Calculated properties

Compound; Space group; Case; Method; Remark; Result
h-boron nitride; No. 194; hydrogen-carbon pair (H_i–C_B), at the measured lattice, charge +1, spin 1/2, about C3v symmetry, nucleus: N with 3 B at 1.47 Å, 1.79 Å from the atom with the most spin; r²SCAN on HSE06 geometries; "this charge is never the stable one; in a test radical the isotropic part was over 25% off the all-electron value"; "isotropic ¹⁴N hfcc 15.9 MHz; ¹⁴N anisotropic hyperfine constant b (A∥ = a + 2b) 6.27 MHz"
aluminum nitride (AlN); -; gold dopant on an aluminum site, charge 0, spin 1, about C1 symmetry, nucleus: N with 3 Al at 1.87 to 1.88 Å and 1 Au at 2.17 Å, 2.17 Å from the atom with the most spin; r²SCAN on HSE06 geometries; in a test radical the isotropic part was over 25% off the all-electron value; "isotropic ¹⁴N hfcc 16.4 MHz; ¹⁴N anisotropic hyperfine constant b (A∥ = a + 2b) 8.53 MHz"
gallium nitride (GaN); -; beryllium-boron pair (Be_Ga–B_Ga), charge 0, spin 1/2, about Cs symmetry, nucleus: N with 1 B at 1.60 Å and 2 Ga at 2.01 Å, with the most spin; DD-PBE0 on HSE06 geometries; -; "isotropic ¹⁴N hfcc 30.0 MHz; ¹⁴N anisotropic hyperfine constant b (A∥ = a + 2b) 37.2 MHz; e²Qq/h (¹⁴N) 3.87 MHz; ∫(ρ↑ − ρ↓) dV over the atom's Voronoi cell 0.789 electrons"
theta-alumina; -; nitrogen-hafnium pair (N_O–Hf_Al), charge -1, spin 1/2, on the Al site with 6 O at a mean 1.93 Å and the O site with 4 Al at a mean 1.93 Å, about Cs symmetry, nucleus: N with 3 Al at 1.80 to 1.95 Å and 1 Hf at 2.02 Å, part of the defect, 2.02 Å from the atom with the most spin; r²SCAN on HSE06 geometries; in a test radical the isotropic part was over 25% off the all-electron value; "isotropic ¹⁴N hfcc 0.67 MHz; ¹⁴N anisotropic hyperfine constant b (A∥ = a + 2b) 0.24 MHz"
HfO2; Pca21; Al on Hf's site next to N on O's site, charge +3, spin 1/2, on the O site with 3 Hf at a mean 2.10 Å, about C1 symmetry, nucleus: N with 2 O at 1.32 to 1.35 Å and 1 Al at 1.95 Å, part of the defect and with the most spin; PBEsol on HSE06 geometries; the electron may be partly the host's own; "isotropic ¹⁴N hfcc 27.2 MHz; ¹⁴N anisotropic hyperfine constant b (A∥ = a + 2b) 30.9 MHz; e²Qq/h (¹⁴N) 4.75 MHz; ∫(ρ↑ − ρ↓) dV over the atom's Voronoi cell 0.522 electrons"
anatase TiO2; I41/amd; N on O's site next to N on O's site, charge +1, spin 1/2, about Cs symmetry, nucleus: N with 1 N at 1.31 Å and 2 Ti at 1.90 to 1.93 Å, part of the defect, 1.31 Å from the atom with the most spin; DD-PBE0 on HSE06 geometries; this charge is never the stable one; "isotropic ¹⁴N hfcc 8.57 MHz; ¹⁴N anisotropic hyperfine constant b (A∥ = a + 2b) 15.8 MHz; e²Qq/h (¹⁴N) -2.89 MHz; ∫(ρ↑ − ρ↓) dV over the atom's Voronoi cell 0.304 electrons"
beta-silicon nitride; No. 176; osmium dopant on a silicon site, charge +2, spin 1, about Cs symmetry, nucleus: N with 2 Si at 1.80 Å and 1 Os at 1.89 Å, 1.89 Å from the atom with the most spin; PBEsol on HSE06 geometries; the ground state is unsure; "isotropic ¹⁴N hfcc 0.94 MHz; ¹⁴N anisotropic hyperfine constant b (A∥ = a + 2b) 4.79 MHz; e²Qq/h (¹⁴N) 1.33 MHz; ∫(ρ↑ − ρ↓) dV over the atom's Voronoi cell 0.239 electrons"
HfSiO4; I41/amd; B on Si's site next to N on O's site, charge +3, spin 1/2, about C1 symmetry, nucleus: N with 1 O at 1.17 Å, part of the defect and with the most spin; DD-PBE0 on HSE06 geometries; -; "isotropic ¹⁴N hfcc 21.7 MHz; ¹⁴N anisotropic hyperfine constant b (A∥ = a + 2b) 42.8 MHz; e²Qq/h (¹⁴N) 7.51 MHz; ∫(ρ↑ − ρ↓) dV over the atom's Voronoi cell 0.715 electrons"
sinoite (disilicon dinitride oxide); -; boron-aluminum pair (B_Si–Al_Si), charge +1, spin 3/2, about C1 symmetry, nucleus: N with 2 Si at 1.77 Å and 1 Al at 1.90 Å, 2.99 Å from the atom with the most spin; PBEsol on HSE06 geometries; -; "isotropic ¹⁴N hfcc 3.46 MHz; ¹⁴N anisotropic hyperfine constant b (A∥ = a + 2b) 7.16 MHz; e²Qq/h (¹⁴N) 1.98 MHz; ∫(ρ↑ − ρ↓) dV over the atom's Voronoi cell 0.466 electrons"